{"compound": "cubic NbMn4Zn", "space_group": "#216", "method": "r2SCAN meta-GGA", "mean Mn spin magnetic moment including the spin polarization it induces [Bohr magnetons]": 2.14}
{"compound": "Ag2MnGeS4", "space_group": "I-42m", "method": "r2SCAN meta-GGA", "mean Mn spin magnetic moment including the spin polarization it induces [Bohr magnetons]": 5}
{"compound": "Na3Mg2RhO6", "space_group": "C2/m", "method": "r2SCAN meta-GGA", "mean Rh spin magnetic moment including the spin polarization it induces [Bohr magnetons]": 2}
{"compound": "NbVO4", "space_group": "P2/c", "method": "r2SCAN+U", "mean V spin magnetic moment including the spin polarization it induces [Bohr magnetons]": 2}